| crystal | space group | method | remark | hole mass (harmonic mean over directions) [m_e] |
|---|---|---|---|---|
| cubic ordered CuI0.25Cl0.75 | #215 | r2SCAN | - | 0.850 |
| monoclinic ordered Si2.5Ge0.5P4 | #9 | PBE | doubtful | 2.082 |